Calculated properties

formula; symmetry; case; method; remark; Fermi contact term for ⁶¹Ni [MHz]
C; Fd-3m; substitutional Ni, charge -1, spin 3/2, about Td symmetry, nucleus: Ni with 4 C at 1.77 Å, part of the defect and with the most spin; r²SCAN on HSE06 geometries; "transition-metal guests' couplings missed their lab check; much of the isotropic part may be the PAW potential's error; the orbital term is left out, and may be large"; 31.3
diamond cubic Si; Fd-3m; B on Si's site next to interstitial Ni, charge 0, spin 1/2, about Cs symmetry, nucleus: Ni with 1 B at 2.10 Å and 7 Si at 2.44 to 2.77 Å, part of the defect and with the most spin; DD-PBE0 on HSE06 geometries; "transition-metal guests' couplings missed their lab check; another electronic state than HSE06's; much of the isotropic part may be the PAW potential's error; the orbital term is left out, and may be large"; 14.5